Q: What does RPBE give for Ta self-diffusion along the Σ5 (210)[001] symmetric tilt grain boundary in bcc Ta (remark: the same calculation in r2SCAN missed its lab check)?
A: The tantalum vacancy formation energy is 0.83 eV and the E_f(Ta_i) is 0.95 eV.